DFT results

Task: estimate the r²SCAN molecular dynamics result for the recoil ejection of H2O from the surface of a-HfO2, initially bare, after adding HBr at 5.0 nm⁻² (kick along the outward normal to the group H2O as a whole, which has 1 O-Hf bond to the surface and whose O lies 3.60 Å below the highest atom, 1.19 nm² cell at 0 K, one trajectory after a recoil of 4.162 eV) (remark: may be off, as the trajectory didn't conserve energy well; a learned potential made the glass).
Answer: restoring force on the H2O group at t = 146.87 fs 0.16 eV/Å, restoring force on the H2O group at t = 177.6 fs -0.01 eV/Å, restoring force on the H2O group at t = 207.6 fs -0.05 eV/Å and restoring force on the H2O group at t = 236.1 fs 0.01 eV/Å